We ran DFT (LDA) on the neutral polonium vacancy in a sheet of RhPoBr (calculated in a cell of 36 atoms) (remark: doubtful) and found that its electron affinity χ is 4.27 eV.
When the neutral zinc vacancy (site 1 of 3) in Zr4NbZn5 (space group P4/mmm) (calculated in a cell of 40 atoms) is calculated with hybrid DFT (HSE06), the average DOS within approximately ±0.4 eV of the Fermi level is 0.478 states/eV per atom.
When silicon replacing palladium (site 2 of 2) in D022 Pd3In (on 1 of 24 sublattice sites) is calculated with r2SCAN+SOC (remark: doubtful: it includes the strain energy of another functional's geometry), the substitutional energy is 0.49 eV.
When Ru substituting for Al in Zr3AlC2 MAX phase (space group P63/mmc) (1 in 6) is calculated with hybrid DFT (HSE06) (remark: doubtful: it includes the strain energy of another functional's geometry), the substitutional energy is 1.25 eV.
When HfNb2VC4 (space group I4/mmm) is calculated with DFT-PBEsol, the average DOS within approximately ±0.2 eV of the Fermi level is 0.394 states/eV per atom, the shear modulus (VRH average) is 206.8 GPa, the polycrystalline Young's modulus (Hill) is 503.7 GPa, the elastic stiffness coefficient c11 is 649.2 GPa, the elastic stiffness coefficient c12 is 114.4 GPa and the elastic stiffness coefficient c13 is 120.1 GPa.
We ran DFT-PBEsol on VPdAu (space group I4mm) and found that its average DOS within approximately ±0.2 eV of the Fermi level is 0.997 states/eV per atom and its Fermi-surface average of v_F is 3.370 10⁵ m/s.
We ran HSE03 on Ca3Hf2TaN6 (space group C2/m) and found that its average DOS within approximately ±0.4 eV of the Fermi level is 0.141 states/eV per atom.
We ran DFT-PBEsol on ScZn2Ge (space group P4/mmm) and found that its average DOS within approximately ±0.4 eV of the Fermi level is 0.303 states/eV per atom.
We ran DFT (r2SCAN) on a (11-20)-oriented surface of LiRuO3 (space group R-3c) (thickness t = 10.1 Å) and found that its average distance from each atom to its closest neighbor is 1.841 angstrom, its vertical distance between the film's topmost and bottommost nuclei is 10.02 angstrom and its minimum interatomic distance is 1.707 angstrom.
When the neutral titanium vacancy (site 1 of 4) in Ti7CN6 (space group C2/m) (42 atoms per supercell, pure elements as reference) is calculated with DFT-PBEsol, the formation energy is 4.82 eV.
When aluminum replacing iron in HfTaFe4 (space group F-43m) (on 1 of 16 sublattice sites) is calculated with MS-B86bl (remark: doubtful), the total spin magnetic moment of the cell is 24 μ_B.
We ran v2-sregTM on Si substituting for In (site 2 of 2) in AuAg15In4 (space group P4/mmm) (1 in 8) and found that its average DOS within approximately ±0.4 eV of the Fermi level is 0.304 states/eV per atom.
When molybdenum borocarbide (Mo2BC) (space group Cmcm) is calculated with SOGGA11, the average DOS within approximately ±0.4 eV of the Fermi level is 0.383 states/eV per atom.
We ran hybrid DFT (HSE06) on neutral antisite boron on the aluminum sublattice in GaAlBN3 (space group Cc) (calculated in a cell of 36 atoms) and found that its theoretical largest spacing between adjacent energy levels near the Fermi level is 5.094 eV and its theoretical ε(lowest unoccupied) − ε(highest occupied) is 5.094 eV.
When the (010) surface of AgCdAlTe3 (space group Cm) (11.1 Å film) is calculated with DFT (r2SCAN), the valence band maximum below the vacuum level is 5.42 eV.
When a neutral bromine interstitial in CuMnBr6 (space group C2/m) (calculated in a cell of 24 atoms) is calculated with r2SCAN+rVV10, the average DOS within approximately ±0.4 eV of the Fermi level is 0.517 states/eV per atom, the spin polarization P close to the Fermi level is 9.52 %, the total spin magnetic moment of the cell is 11.75 μ_B and the maximum atom-resolved spin moment is 3.437 μ_B.
We ran TM on a freestanding sheet of CdPSe2S (space group C2/m) (number of layers: 1) and found that its electron affinity χ is 3.95 eV.
When a neutral Au-on-Zn antisite in Sr2Au3ZnGa4 (space group P-4m2) (40-atom cell) is calculated with DFT (r2SCAN), the average DOS within approximately ±0.4 eV of the Fermi level is 0.426 states/eV per atom.
We ran hybrid DFT (HSE06) on sulfur replacing oxygen (site 2 of 2) in La3BiO6 (space group R-3) (on 1 of 24 sublattice sites) and found that its cell length a is 10.21 angstrom, its unit-cell parameter c is 12.10 angstrom, its average distance from the dopant site to its 4 nearest neighbors is 2.879 angstrom and its per-atom volume change ΔV/V_0 is 1.185 %.
We ran hybrid DFT (HSE06) on the neutral palladium vacancy in Ba8Pt3Pd2 (space group C2/m) (calculated in a cell of 26 atoms) and found that its average DOS within approximately ±0.4 eV of the Fermi level is 0.468 states/eV per atom.
When SrZrSbAsO8 (space group Cm) is calculated with hybrid DFT (HSE06), the mass per unit volume is 4.375 g/cm^3, the average distance from each atom to its closest neighbor is 1.847 angstrom, the cell length a is 8.663 angstrom, the length of lattice vector b is 5.793 angstrom, the unit-cell parameter c is 7.617 angstrom and the conventional-cell β is 90.77 °.
We ran DFT-PBEsol on ScPd6PbGe (space group P-6) and found that its B_0 is 145 GPa.
When neutral antisite copper on the bismuth sublattice in CuBiSF2 (space group Cmcm) (calculated in a cell of 30 atoms) is calculated with hybrid DFT (HSE06), the theoretical largest spacing between adjacent energy levels near the Fermi level is 1.675 eV and the theoretical ε(lowest unoccupied) − ε(highest occupied) is 1.055 eV.
When a (010)-oriented surface of Cs2Cd2SPo2 (space group C2/m) (thickness t = 11.8 Å) is calculated with hybrid DFT (HSE06), the electron affinity χ is 2.85 eV.